Formula & Symmetry & System & measured & Method & Remark & Result \\
\hline
CuIrS$_{2}$ & - & (11-20) slab, approximately 14 Å thick, indexed in the ordered unit cell, with Ti on the outermost Ir sites & - & PBEsol & - & density of states within about 0.2 eV of the Fermi level 0.380 states/eV per atom \\
Mg$_{7}$InSn$_{2}$(1 0 0) surface & I4/mmm & d$_{slab}$ = 9.6 Å & - & MS-B86bl & - & work function 3.50 eV \\
Zr$_{4}$VN$_{4}$(1 1 0) surface & I4/m & d$_{slab}$ = 9.8 Å & - & PBEsol & - & density of states within about 0.2 eV of the Fermi level 0.451 states/eV per atom \\
Cr2SbTe6 & P-31m & (11-20) surface, 10.5 Å film & - & r2SCAN & not the ground state & net magnetic moment 0.50 μB/atom \\
ordered Mg$_{0.5}$Cd$_{0.5}$S & Cm & - & - & HSE06 & - & lattice constant a 13.26 Å; lattice constant b 8.189 Å; lattice constant c 9.706 Å; density 3.465 g/cm³; mean distance to the nearest neighbour 2.479 Å; β of the conventional cell 133.0 ° \\
SrCu$_{4}$As$_{2}$ & P4$_{2}$/mnm & neutral $\mathrm{As_{i}}$ center, pure-element reservoirs, 28-atom supercell & - & PBEsol & - & formation energy 2.41 eV \\
Co3Si & P63/mmc & Mg substituting for Si, 1 in 6 & - & PBEsol & doubtful: the cells may be in different spin or electronic states, so their differences needn't come from the stated change & density of states within about 0.4 eV of the Fermi level 1.336 states/eV per atom \\
ZrSnS$_{2}$Se$_{2}$ & Pmn2$_{1}$ & isolated sheet, thickness of 2 layers & - & PET-OMat-S+D3(BJ) (machine-learned potential) & - & cleavage energy 0.37 J/m2 \\
RhCo$_{3}$(3 1 1) surface & Pm-3m & d$_{slab}$ = 6.5 Å & - & HSE06 & - & calculated band gap 0.00 eV \\
tetragonal PbTiO3 & P4mm & Sn substituting for Pb, 1 in 8 & - & DSH & - & calculated widest gap near the Fermi level 3.300 eV; calculated gap between filled and empty levels 3.300 eV \\
Pt$_{2}$Te(10-10) surface & P6$_{3}$/mmc & d$_{slab}$ = 13.5 Å & - & r2SCAN & - & surface energy 1.38 J/m2 \\
ordered LaP$_{0.8}$As$_{0.2}$(0 0 1) surface & Immm & d$_{slab}$ = 10.6 Å & - & HSE06 & doubtful: it includes the strain energy of another functional's geometry & surface energy 1.30 J/m2 \\
GaAl2PAs2 & Immm & (100) surface, 5.4 Å film & - & vdW-DF-cx & doubtful: it includes the strain energy of another functional's geometry & surface energy 1.09 J/m2 \\
Ge$_{2}$SnCl$_{8}$ & C2/m & - & - & LDA & - & calculated band gap 1.74 eV \\
ilmenite NiTiO3 & R-3 & - & ordered moment 2.25 μB (ilmenite, for Ni) & r2SCAN+rVV10 & not the ground state & largest spin moment on one atom 1.653 μB \\
Ti$_{2}$CoCu$_{3}$Al$_{2}$ & Pm & - & - & rev-vdW-DF2 & - & density of states within about 0.4 eV of the Fermi level 0.701 states/eV per atom \\